{"formula": "Pd2NiAu3Sn6", "sg": "No. 12", "xc": "GGA-PBEsol", "Debye temperature Θ_D from the average sound velocity [K]": 209.9}
{"formula": "InGa4AsSb4", "sg": "Imm2", "case": "(100) surface, 8.7 Å film", "xc": "HSE", "E_surf [J/m²]": 0.52}